DFT results

- BaPbBr [R-3m]: r2SCAN meta-GGA volume 38.2 Å³/atom
- CoCu2 [Cmcm]: MACE-MPA-0 (machine-learned potential) volume 11.6 Å³/atom